Calculations on a Sn atom (in I3Sn; bonded to 3 I, and to 2 O of the surface) of the adsorbed product of the step O-H* + SnI4 → O-SnI3* + HI on hydroxylated wurtzite ZnO(0001), with 5.6 bridging OH per nm² (coverage 0.92 per nm²) with r2SCAN ΔSCF on r2SCAN+rVV10 geometries (remark: not checked against measurements; the slab has an unscreened polarization field; the product may have lower forms; less sure, as electrons probably drifted into a level that the hole pulls down) yield a Sn 3d5/2 XPS peak shift in binding energy, referenced to Sn with 4 bonded I neighbours in SnI<sub>4</sub> vapour of -3.48 eV and a core-hole screening part of the Sn 3d5/2 CLS relative to Sn coordinated to 4 I in an isolated SnI<sub>4</sub> molecule of -0.96 eV.

With HSE06 ΔSCF on r2SCAN+rVV10 geometries, we obtain for a Sn atom (in C6H18N3Sn; bonded to 3 N) of reacted Sn(NMe2)4 (split into C6H18N3Sn (on Ge) and C2H6N (on Ge)) on adsorbate-free Ge(100) with buckled Ge-Ge dimers in a p(2×2) arrangement (coverage 0.78 per nm²) (remark: not checked against measurements; other products may be lower) a Sn 3d5/2 CLS relative to Sn with 4 N neighbors in gaseous Sn(N(CH3)2)4 of -0.59 eV.

Calculations on a surface Sn atom (bonded to 5 O, and to O of the adsorbate; 1.5 Å below the adsorbate-free surface's top heavy atom; one of 2 alike) beside reacted HCOOH (split into CHO2 (on Sn) and H (on O)) on bare (110) surface of rutile SnO<sub>2</sub> (coverage 0.78 per nm²) with PBEsol ΔSCF on r2SCAN+rVV10 geometries (remark: its lab check passed, but had no case like this; other products may be lower) yield a Sn 3d5/2 relative binding energy (substrate line set to zero) of 0.37 eV.